DFT results

compound	case	functional	remark	result
interstitial H near the interface of SiO2 on 4H-SiC(1-100)	0.9 Å into the amorphous SiO2 from interface 1, bonded to 1 O at charge +1, bonded to 1 O at charge -1	HISS	one site in one model; a metastable level in HSE06; the H stays a proton, with its electrons on the stack's own atoms; the same calculation in HSE06 missed its lab check	ε(+1/0) − E_VBM, 4H-SiC 1.95 eV; ε(0/-1) − E_VBM, 4H-SiC 2.09 eV
interface-adjacent O vacancy in the Al2O3/4H-SiC(0001) heterostructure	5.3 Å deep in a-Al2O3 on C-face 4H-SiC (000-1), interface 2, 3 Al neighbours	HSE06 hybrid DFT	one site in one model; not converged with the cell's size; a lower structure may be missing; this method missed its lab check	ε(+2/0) − E_VBM, 4H-SiC 2.20 eV; E_CBM − ε(+2/0) in 4H-SiC 0.94 eV; E(+2/0) − EV, with EV of amorphous Al2O3 4.16 eV; EC − Et (+2/0, a-Al2O3) 1.28 eV